Relaxed structures from a DFT study of interstitial O near the interface of SiO2 on the polar faces of 4H-SiC

They can include metastable forms and reference structures, such as a clean host or a free molecule. Learned potentials proposed many of the starting structures, and made any amorphous part.

A periodic cell (C182H16O127Si240, charge -1, net moment 1 μB), relaxed in HSE06:
565
Lattice="10.6704 11.089 0 -11.524 11.089 0 -0.8096 0.6209 25.9901" pbc="T T T"
C 4.066 4.634 0.51
C 3.641 15.734 0.494
C -7.924 7.63 0.635
C 3.175 7.623 0.625
C 4.517 12.728 0.639
C 0.976 5.303 0.735
C -4.934 6.868 0.709
C 6.17 6.855 0.693
C -2.818 9.034 0.709
C 8.28 9.03 0.705
C -3.552 12.136 0.746
C 7.543 12.137 0.738
C -6.582 12.724 0.659
C 0.551 16.39 0.732
C 1.892 2.384 0.774
C -1.077 3.055 0.803
C -1.906 6.071 0.818
C 0.187 8.29 0.807
C -5.785 9.821 0.793
C 5.315 9.816 0.77
C -8.774 10.564 0.772
C 2.324 10.562 0.757
C -0.667 11.204 0.772
C 10.429 11.204 0.778
C 1.467 13.473 0.757
C -1.501 14.141 0.802
C -4.482 14.977 0.786
C 6.613 14.984 0.784
C -2.331 17.155 0.813
C -0.238 19.38 0.815
Si 2.758 5.855 1.182
Si -7.891 13.989 1.245
Si 3.209 13.999 1.22
Si 2.332 16.945 1.177
Si -6.215 8.09 1.341
Si 4.891 8.08 1.317
Si 1.9 8.819 1.346
Si -4.055 10.329 1.286
Si 7.039 10.326 1.275
Si -5.779 16.217 1.297
Si 5.316 16.224 1.298
Si 0.613 3.583 1.401
Si -2.355 4.324 1.403
Si -3.236 7.326 1.36
Si -1.108 9.502 1.386
Si -7.056 11.046 1.374
Si 4.044 11.045 1.354
Si -10.06 11.754 1.394
Si 1.04 11.753 1.384
Si -4.918 13.265 1.364
Si 6.175 13.268 1.354
Si 0.19 14.667 1.399
Si -2.778 15.407 1.402
Si -0.645 17.673 1.446
Si -3.662 18.408 1.351
Si 1.473 19.911 1.355
Si -1.538 20.589 1.386
Si -0.218 6.589 1.452
Si -1.881 12.454 1.515
Si 9.21 12.457 1.51
C 2.756 5.845 3.129
C 3.206 14.012 3.125
C 2.33 16.94 3.125
C -3.214 7.325 3.24
C -6.214 8.077 3.222
C 4.9 8.057 3.182
C 1.914 8.805 3.224
C -4.056 10.315 3.201
C 7.04 10.312 3.188
C -7.057 11.039 3.25
C 4.044 11.038 3.221
C -4.922 13.239 3.246
C 6.172 13.245 3.235
C -7.898 13.988 3.169
C -5.788 16.196 3.195
C 5.308 16.21 3.195
C -3.639 18.404 3.232
C 1.483 19.898 3.239
C 0.624 3.611 3.274
C -2.356 4.361 3.271
C -0.213 6.576 3.301
C -1.091 9.524 3.26
C -10.052 11.76 3.27
C 1.05 11.761 3.253
C -1.911 12.477 3.346
C 9.179 12.479 3.341
C 0.201 14.697 3.271
C -2.78 15.444 3.27
C -0.641 17.66 3.296
C -1.52 20.611 3.264
Si 2.346 4.13 3.829
Si 4.456 6.339 3.819
Si -4.499 8.575 3.842
Si 6.598 8.568 3.828
Si 3.631 9.289 3.828
Si 2.77 12.298 3.818
Si -6.208 14.475 3.847
Si 4.887 14.484 3.836
Si 1.923 15.22 3.819
Si 4.027 17.435 3.826
Si 0.213 1.899 3.929
Si -0.647 4.85 3.902
Si -3.654 5.601 3.859
Si 1.507 7.082 3.872
Si -1.506 7.811 3.898
Si -7.486 9.31 3.871
Si 0.632 10.03 3.886
Si -2.36 10.751 3.911
Si 8.727 10.751 3.902
Si -5.346 11.518 3.869
Si 5.747 11.519 3.859
Si -8.335 12.27 3.863
Si -0.2 12.98 3.945
Si -3.216 13.72 3.9
Si 7.873 13.725 3.895
Si -1.07 15.93 3.899
Si -4.08 16.681 3.856
Si 1.076 18.164 3.855
Si -1.937 18.892 3.891
Si 0.194 21.117 3.885
C 2.346 4.125 5.737
C -3.65 5.604 5.748
C 4.463 6.325 5.722
C -4.505 8.568 5.74
C 6.609 8.557 5.727
C 3.682 9.241 5.668
C 5.75 11.508 5.742
C 2.788 12.359 5.662
C -6.208 14.462 5.745
C 4.899 14.49 5.737
C 1.917 15.237 5.73
C -4.078 16.681 5.746
C 4.029 17.44 5.728
C 1.069 18.171 5.748
C 0.2 1.899 5.8
C -0.652 4.854 5.777
C 1.505 7.089 5.762
C -1.51 7.81 5.779
C -7.489 9.307 5.762
C 0.603 10.025 5.761
C -2.372 10.755 5.789
C 8.725 10.754 5.78
C -5.353 11.504 5.759
C -8.34 12.262 5.763
C -0.207 12.978 5.813
C -3.223 13.718 5.777
C 7.871 13.725 5.772
C -1.077 15.939 5.775
C -1.933 18.895 5.771
C 0.195 21.122 5.777
Si 4.902 8.05 6.345
Si 3.995 11.015 6.342
Si 0.641 3.632 6.382
Si -2.367 4.364 6.373
Si -5.361 5.119 6.358
Si 2.763 5.852 6.382
Si -0.201 6.589 6.376
Si -3.226 7.332 6.365
Si -6.21 8.07 6.371
Si -9.189 8.802 6.389
Si 1.963 8.856 6.442
Si -1.077 9.535 6.409
Si -4.077 10.28 6.401
Si 7.008 10.278 6.385
Si -7.059 11.028 6.392
Si -10.043 11.759 6.404
Si -1.927 12.484 6.393
Si 9.149 12.484 6.384
Si -4.935 13.224 6.38
Si 6.153 13.224 6.368
Si -7.911 13.982 6.387
Si 3.193 14.005 6.36
Si 0.219 14.71 6.382
Si -2.792 15.447 6.374
Si -5.792 16.192 6.358
Si 2.336 16.942 6.38
Si -0.639 17.667 6.37
Si -3.652 18.413 6.358
Si -1.514 20.621 6.397
Si 1.138 11.738 6.462
O 2.502 10.596 7.175
C -3.241 7.333 8.241
C -5.801 16.194 8.242
C 5.294 16.204 8.242
C -0.643 17.68 8.246
C -3.665 18.42 8.235
C 0.639 3.624 8.26
C -2.374 4.354 8.251
C 2.76 5.819 8.284
C -0.233 6.563 8.253
C 4.874 8.048 8.257
C -6.214 8.066 8.266
C -9.192 8.8 8.279
C -1.091 9.536 8.3
C -4.09 10.28 8.292
C 7.018 10.272 8.282
C -7.066 11.02 8.288
C -10.049 11.759 8.293
C -1.979 12.488 8.266
C 9.142 12.478 8.257
C -4.956 13.216 8.262
C 6.152 13.225 8.255
C -7.915 13.967 8.286
C 3.167 13.982 8.277
C 0.208 14.74 8.263
C -2.798 15.448 8.252
C 2.328 16.939 8.279
C -1.513 20.626 8.281
C 1.864 8.69 8.37
C 4.161 11.059 8.357
C 0.95 11.833 8.391
Si -1.064 3.104 8.846
Si -1.945 6.107 8.825
Si -4.536 14.945 8.834
Si 6.561 14.95 8.831
Si -2.364 17.204 8.822
Si 1.047 5.343 8.911
Si -4.937 6.832 8.887
Si 3.175 7.536 8.94
Si -7.911 7.569 8.914
Si 0.172 8.268 8.931
Si -2.803 9.046 8.907
Si 5.328 9.742 8.931
Si -5.792 9.784 8.922
Si -8.769 10.524 8.914
Si 2.255 10.504 8.898
Si -11.767 11.267 8.905
Si -0.708 11.284 8.941
Si -3.665 12.011 8.917
Si 7.435 12.004 8.911
Si -6.648 12.739 8.939
Si -9.619 13.489 8.923
Si -1.488 14.196 8.85
Si -7.493 15.687 8.916
Si 3.598 15.701 8.912
Si 0.619 16.445 8.909
Si -5.366 17.914 8.883
Si -0.231 19.393 8.899
Si -3.226 20.131 8.898
Si 4.449 12.787 8.95
Si 1.454 13.511 8.951
C -1.051 3.091 10.708
C -1.944 6.117 10.675
C -1.475 14.18 10.714
C -4.545 14.934 10.685
C 6.55 14.936 10.683
C -2.365 17.208 10.671
C 1.046 5.34 10.824
C -4.938 6.83 10.785
C -7.909 7.569 10.82
C 3.195 7.555 10.843
C 0.172 8.288 10.819
C -2.813 9.043 10.804
C -5.795 9.783 10.826
C 5.306 9.771 10.833
C -8.775 10.524 10.803
C 2.316 10.522 10.814
C -11.772 11.274 10.796
C -0.692 11.269 10.83
C -3.656 12.012 10.83
C 7.442 12.009 10.823
C -9.622 13.497 10.829
C -7.49 15.692 10.825
C 3.605 15.701 10.822
C 0.619 16.436 10.82
C -5.362 17.915 10.783
C -0.237 19.385 10.789
C -3.232 20.132 10.793
C -6.651 12.737 10.869
C 4.443 12.749 10.876
C 1.476 13.512 10.854
Si -2.372 4.352 11.09
Si -2.796 15.441 11.09
Si -1.519 1.424 11.448
Si -5.333 5.092 11.384
Si -0.268 6.556 11.406
Si -3.223 7.297 11.388
Si -9.206 8.799 11.415
Si 1.889 8.796 11.419
Si -1.099 9.538 11.413
Si -4.085 10.279 11.441
Si 7.014 10.276 11.437
Si -10.059 11.764 11.404
Si 1.035 11.765 11.409
Si -4.926 13.252 11.45
Si 6.171 13.254 11.449
Si -5.758 16.178 11.386
Si 2.331 16.934 11.45
Si -0.69 17.651 11.393
Si -3.647 18.386 11.383
Si -1.516 20.631 11.39
Si 0.597 3.62 11.455
Si 2.76 5.837 11.46
Si -6.202 8.06 11.461
Si 4.897 8.051 11.472
Si -7.081 10.997 11.478
Si 4.008 10.995 11.47
Si -1.949 12.514 11.464
Si -7.929 13.988 11.498
Si 3.165 13.997 11.511
Si 0.17 14.715 11.464
C -2.365 4.333 12.814
C -2.792 15.426 12.814
C -5.286 5.079 13.265
C -0.295 6.523 13.307
C -3.204 7.265 13.284
C -9.225 8.794 13.29
C 1.87 8.791 13.299
C -1.092 9.553 13.281
C -4.085 10.279 13.331
C 7.014 10.278 13.326
C -10.055 11.764 13.262
C 1.04 11.767 13.271
C -5.714 16.168 13.267
C -0.719 17.62 13.294
C -3.629 18.357 13.279
C -1.514 20.645 13.26
C -1.522 1.449 13.426
C 0.556 3.622 13.41
C 2.777 5.852 13.364
C -6.185 8.053 13.403
C 4.915 8.051 13.412
C -7.084 10.978 13.402
C 4.014 10.979 13.401
C -1.952 12.543 13.442
C -4.911 13.266 13.382
C 6.188 13.265 13.381
C 0.127 14.717 13.417
C 2.351 16.947 13.356
C -7.949 14.008 13.462
C 3.15 14.012 13.471
Si -0.912 4.786 13.845
Si -3.466 5.432 13.788
Si -1.34 15.882 13.844
Si -3.894 16.525 13.787
Si -1.935 18.902 13.839
Si -2.749 2.877 13.87
Si -6.549 6.296 13.916
Si 4.548 6.295 13.922
Si 1.413 7.067 13.897
Si -1.51 7.808 13.852
Si -10.486 10.043 13.878
Si 0.61 10.043 13.887
Si -2.377 10.774 13.936
Si 8.723 10.773 13.923
Si -3.177 13.972 13.875
Si 0.987 18.159 13.889
Si 0.216 1.87 13.987
Si 2.238 4.192 14.042
Si -4.441 8.524 13.958
Si 6.658 8.524 13.958
Si -7.548 9.213 14.028
Si 3.548 9.214 14.032
Si -5.362 11.518 13.964
Si 5.735 11.516 13.961
Si -8.37 12.234 13.958
Si 2.727 12.234 13.961
Si -0.21 12.962 13.997
Si -6.183 14.502 13.957
Si 4.916 14.502 13.96
Si 1.812 15.286 14.041
C -2.387 4.399 15.13
C -2.816 15.501 15.131
H 1.254 7.135 15.345
H 0.83 18.231 15.337
O -6.312 6.161 15.546
O -1.572 7.934 15.484
O -10.434 10.21 15.524
O 0.663 10.211 15.533
O -1.988 19.031 15.47
O 0.418 1.652 15.649
O 4.788 6.158 15.551
O -4.117 8.558 15.59
O 6.99 8.56 15.589
O -7.778 8.939 15.648
O -2.376 10.51 15.567
O 8.732 10.511 15.555
O -5.468 11.533 15.582
O 5.635 11.532 15.579
O -8.58 12.114 15.588
O 2.521 12.114 15.593
O -6.021 14.715 15.589
O 5.084 14.72 15.591
O 1.985 4.477 15.661
O 3.321 8.94 15.653
O -0.005 12.746 15.66
O 1.559 15.578 15.658
Si -2.622 8.999 16.125
Si -3.039 20.09 16.119
H -2.405 4.439 16.215
Si -10.004 11.629 16.212
Si 1.097 11.63 16.217
H -2.835 15.543 16.215
Si -6.346 15.999 16.515
Si 4.752 16.005 16.514
H -0.709 1.766 17.071
Si 2.394 5.134 17.091
O 2.439 6.748 17.089
Si -8.027 8.248 17.107
Si 3.07 8.245 17.109
Si -5.313 11.841 17.144
Si 5.786 11.84 17.141
H -1.131 12.85 17.082
Si 1.967 16.228 17.09
O 2.008 17.842 17.089
O -4.081 12.864 17.327
O 7.015 12.866 17.326
O -7.651 15.658 17.404
O 3.446 15.664 17.401
O -4.836 5.281 17.651
O -2.36 8.946 17.694
O -6.645 12.558 17.74
O 4.453 12.553 17.738
O -5.262 16.361 17.651
O -2.775 20.034 17.687
O -6.571 8.19 17.793
O 4.525 8.189 17.796
O -9.883 11.49 17.813
O 1.22 11.491 17.819
O -1.085 1.558 17.935
O -5.045 10.411 17.868
O 6.057 10.41 17.863
O -1.512 12.641 17.944
O -9.02 9.099 18.061
O 2.074 9.092 18.064
O 1.501 4.593 18.327
O 1.074 15.683 18.323
Si -2.922 13.247 18.383
Si 8.176 13.25 18.379
O -2.392 3.783 18.51
O -2.818 14.869 18.51
Si -5.533 9.073 18.641
Si 5.568 9.073 18.637
O -2.162 6.483 18.715
O -2.586 17.569 18.707
Si -2.72 7.99 18.938
Si -9.625 10.321 18.932
Si 1.473 10.317 18.934
Si -3.141 19.078 18.93
O -4.331 8.076 19.049
O -4.751 19.165 19.039
Si -6.982 13.309 19.139
Si 4.116 13.307 19.135
Si -5.232 5.038 19.243
Si -5.657 16.128 19.245
O -8.543 13.695 19.273
O 2.556 13.698 19.27
O -6.056 14.577 19.418
O 5.045 14.574 19.409
Si -2.415 5.074 19.487
Si -2.838 16.163 19.483
Si 1.879 3.714 19.648
Si 1.454 14.805 19.645
H -6.281 5.935 19.718
O 0.064 10.017 19.655
H -6.703 17.03 19.716
O -0.361 21.104 19.653
O -3.35 12.551 19.78
O 7.752 12.55 19.775
O -6.25 9.556 19.99
O 4.857 9.558 19.989
O -3.891 5.228 20.131
O -4.314 16.318 20.129
O 0.523 3.013 20.184
O -8.594 10.665 20.155
O 2.506 10.658 20.157
O 0.099 14.103 20.184
O -2.058 8.598 20.264
O -6.571 12.254 20.279
O 4.524 12.254 20.278
O -2.48 19.683 20.258
O -1.324 4.851 20.649
O -1.746 15.943 20.644
Si -7.046 10.77 20.669
Si 4.053 10.768 20.668
Si -1.009 9.688 20.816
Si -1.434 20.775 20.813
O 2.435 4.655 20.873
O 2.009 15.751 20.866
Si -0.517 3.6 21.291
O -1.849 10.979 21.309
O 9.249 10.976 21.305
Si -2.849 12.255 21.28
Si 8.25 12.252 21.275
Si -0.941 14.692 21.289
O -1.553 2.458 21.734
O -1.98 13.551 21.731
O 1.055 6.693 21.759
O 0.63 17.79 21.757
O -0.239 9.008 22.067
O -0.667 20.099 22.069
Si 1.658 5.244 22.175
O -6.579 10.689 22.218
O 4.52 10.686 22.217
O -4.174 12.028 22.202
O 6.925 12.024 22.195
Si 1.234 16.339 22.169
O 0.415 4.216 22.483
O -0.008 15.311 22.48
Si 0.2 7.631 22.763
Si -0.225 18.723 22.765
Si -5.47 11.532 23.066
Si 5.629 11.533 23.06
O -1.118 6.789 23.223
O -1.542 17.877 23.223
O 2.538 5.492 23.508
O 2.118 16.594 23.497
O -6.295 12.663 23.841
O 4.809 12.671 23.828
O 1.157 7.916 24.039
O 0.73 19.013 24.044
O -2.256 4.464 24.126
O -2.682 15.549 24.127
O -7.401 14.789 24.239
O 3.691 14.796 24.224
O -1.329 2.038 24.339
O -6.012 6.003 24.313
O -7.158 8.19 24.284
O 3.942 8.187 24.276
O -4.416 8.254 24.297
O -8.713 10.121 24.349
O 2.38 10.115 24.336
O -4.928 10.655 24.294
O 6.175 10.657 24.288
O 0.004 11.257 24.341
O -1.762 13.123 24.332
O -6.446 17.083 24.308
O -4.842 19.342 24.287
O -2.383 10.383 24.351
O -11.091 11.254 24.353
O -8.889 12.674 24.384
O 2.213 12.668 24.366
O -2.807 21.475 24.353
Si -1.5 5.88 24.496
Si -1.924 16.964 24.494
Si -7.84 16.264 24.615
Si 3.262 16.272 24.606
Si -5.773 7.521 24.834
Si 5.327 7.514 24.823
Si -8.652 8.568 24.779
Si 2.447 8.563 24.771
Si -3.778 9.681 24.848
Si 7.32 9.679 24.842
Si -7.437 13.295 24.766
Si 3.661 13.299 24.75
Si -9.593 11.327 24.923
Si 1.505 11.325 24.91
Si -1.459 11.632 24.904
Si 9.638 11.635 24.909
Si -2.29 3.126 25.071
Si -2.718 14.211 25.073
O -0.093 5.672 25.313
O -0.516 16.76 25.311
O -2.539 6.765 25.374
O -4.067 13.231 25.36
O 7.031 13.235 25.353
O -2.964 17.851 25.37
H 0.999 3.014 25.67
H -4.834 4.506 25.68
H -0.65 8.861 25.704
H -6.623 10.455 25.691
H 4.482 10.451 25.669
H 0.563 14.104 25.655
H -5.26 15.582 25.682
H -1.066 19.955 25.711
